DFT results

Within r²SCAN, an Ag/CdS(000-1) stack is found to have an interface energy of 0.652 J/m².

Within r²SCAN, the hafnium beryllium germanide Hf6BeGe2 (space group P-62m, #189) is found to have a shear modulus of 83 GPa and a Young's modulus of 205 GPa.